{"compound": "Cu₂La₃Si₃(170) slab", "space_group": "Cmcm", "method": "r2SCAN", "WF [eV]": 2.91}
{"compound": "Ir₄CeSrGe₄(001) slab", "space_group": "P4/mmm", "method": "r2SCAN", "WF [eV]": 1.74}
{"compound": "Ti₂Ge(201) slab", "space_group": "Pnma", "method": "r2SCAN", "WF [eV]": 3.79}
{"compound": "InPt₂Dy(10-12) slab", "space_group": "P6₃/mmc", "method": "r2SCAN", "WF [eV]": 3.82}